{"formula": "orthorhombic C2H6Br5SeTa", "sg": "Cmc21", "xc": "rVV10", "mean atomic volume [Å³/atom]": 19.6}
{"formula": "Sc5AgS8", "sg": "F-43m", "case": "-1% biaxial strain in the (111) plane", "xc": "GGA-PBEsol", "elastic strain energy [meV/atom]": 1.576, "mean in-plane stress (negative in compression) [GPa]": -1.120}
{"formula": "tetragonal VYS4", "sg": "I41/a", "xc": "GGA-PBEsol", "direction-averaged hole mass mh (harmonic mean) [m0]": 1.134}
{"formula": "Y4AlIn3O12", "sg": "P-1", "xc": "MACE-MPA-0 (machine-learned potential)", "mean atomic volume [Å³/atom]": 12.7}
{"formula": "Xe", "sg": "P63/mmc", "case": "at 1.5 GPa", "xc": "DFT-LDA", "calculated E_gap [eV]": 5.82, "experiment": "Xe (solid, Fm-3m) at ambient pressure: band gap 9.3 eV (55 K)"}
{"formula": "monoclinic Cr2CaS4", "sg": "P2/m", "case": "spins parallel", "xc": "HSE", "maximum site-projected spin moment [Bohr magnetons]": 3.053}
{"formula": "monoclinic CuPtO2", "sg": "P2/m", "xc": "GGA-PBEsol", "calculated density [g/cm^3]": 10.22, "mean distance to the closest neighbouring atom [Å]": 1.957, "cell parameter a [Å]": 5.639, "b-axis lattice constant [Å]": 3.137, "length of lattice vector c [Å]": 5.866, "lattice parameter β (conventional cell) [deg]": 114.5}
{"formula": "orthorhombic IrSeBr", "sg": "Pmmn", "xc": "HSE06+D3(BJ)", "calculated smallest direct gap [eV]": 0.623, "direction-averaged hole mass mh (harmonic mean) [m0]": 0.246}
{"formula": "Sr2NiO4", "sg": "I4/mmm", "case": "no spin", "xc": "HSE", "calculated E_gap [eV]": 0.00}
{"formula": "SnClF3", "sg": "Cmcm", "case": "at 4 GPa", "xc": "rVV10", "remark": "without LO-TO splitting", "highest Γ-point phonon frequency [cm-1]": 638}
{"formula": "Au2AgPd2Zn2", "sg": "C2/m", "xc": "GGA-PBEsol", "mean atomic volume [Å³/atom]": 15.2}
{"formula": "WCo4Cu", "sg": "F-43m", "xc": "GGA-PBEsol", "calculated density [g/cm^3]": 12.05, "mean distance to the closest neighbouring atom [Å]": 2.396, "cell parameter a [Å]": 6.433, "average of the 16 shortest interatomic distances from the W site [Å]": 2.698}